First-principles data

double perovskite Sr2CuOsO6(1 0 0) surface, d_slab = 5.3 Å by hybrid DFT (HSE06) -> largest single-site spin moment (m_max) 0.449 μB
Y5CS5 (space group #12) by SevenNet-0 (machine-learned potential) -> lowest optical phonon frequency at Γ (imaginary shown as negative) 59.98 cm^-1
GeSi3C3Sn(0 1 0) surface (space group #38), d_slab = 6.9 Å by DFT (r2SCAN) -> specific surface energy 1.59 J/m²
Zn2SSe (space group Cm), neutral Se vacancy (site 2 of 4), 32-atom cell, from the pure elements by MS-PBEl (remark: doubtful: it includes the strain energy of another functional's geometry) -> formation energy 3.34 eV